{"compound": "near-interface N dangling bond with two Si back bonds for Si₃N₄ on polar-oriented GaN", "system": "5.5 Å into the amorphous Si3N4 from interface 1, the Ga face, (0001), of GaN against Si3N4, total charge 0, reaction: N• + H2 → N-H + H", "method": "LC-ωPBE", "remark": "one path at one site in one model; an end point may not be fully relaxed; the path dips below its end; not checked against measurements", "EFS − E(DB⁰) − E(H₂, gas) [eV]": -0.05}
{"compound": "Si dangling bond bonded to two C atoms and one N atom near the interface between nitrided SiO2 and 4H-SiC(11-20)", "system": "0.6 Å into the 4H-SiC from interface 2, total charge 0, reaction: Si• + H2 → Si-H + H", "method": "LC-ωPBE", "remark": "one path at one site in one model; the end was held apart, and is no minimum; the same calculation in HSE06 missed its lab check", "EFS − E(DB⁰) − E(H₂, gas) [eV]": 0.87}